DFT results

At the HSE06@PBE level, Zn2SSe (space group No. 156) (+0.75% axial strain in the [11-20] direction) shows a theoretical lowest direct bandgap of 2.363 eV.

According to r²SCAN+D3(BJ), MgGeAs2 (space group No. 33) has a theoretical lowest direct bandgap of 1.389 eV.

According to DFT-r2SCAN, Na4H3F (space group No. 123) ([110], [001] shear strain component = +2.25%) has a theoretical lowest direct bandgap of 5.382 eV.

At the HSE06@PBE level, a sheet of Zn2NBr (-2% biaxial strain in its plane) shows a theoretical lowest direct bandgap of 1.777 eV.

According to HSE06@PBE, Ga2Al3Sb5 (space group No. 44) ((100) plane strained biaxially by -2.25%, remaining dimensions unchanged) has a theoretical lowest direct bandgap of 1.575 eV.

At the DFT-PBEsol level, Nb2O5 (space group Cm) shows a theoretical lowest direct bandgap of 2.650 eV. Measurements on Nb2O5 (orthorhombic, Pbam) find a band gap of 3.5 eV.

According to r²SCAN+D3(BJ), GeSSe (space group No. 10) has a theoretical lowest direct bandgap of 0.432 eV.

At the GFN1-xTB (tight binding) level, 27R-SiC (+1.6% axial strain in the [11-20] direction) shows a theoretical lowest direct bandgap of 3.103 eV. As measured, unstrained SiC (3C, F-43m) has a smallest direct gap of 5.8 eV (X5v-X1c critical point transition, assigned with band calculation, reflectivity).